Computed values

| Formula | Space group | System | Theory | Result |
|---|---|---|---|---|
| NbRu3Ge2 | #123 | neutral germanium vacancy, 24-atom cell, from the pure elements | GGA-PBEsol | energy of formation 1.93 eV |
| Zr5Pb3Sb | P63/mcm | - | HISS | DOS near EF (about ±0.4 eV) 0.359 states/eV per atom |